Calculated properties

Formula, System, Functional, Remark, Stable charge state at the VBM of amorphous Si₃N₄ [e], Stable charge state with the Fermi level at the conduction band minimum of a-Si₃N₄ [e]
extra N atom at an interstitial site near the SiO₂/Si₃N₄ interface, "1.1 Å into the amorphous SiO2 from interface 2, bonded to 1 N + 1 Si at charge +1, bonded to 3 Si at charge -3", DFT-r2SCAN, one site in one model; shallow levels aren't counted; includes a wider rearrangement of the stack; the defect moves or rebonds away from this site; its depth differs with its charge, 1, -3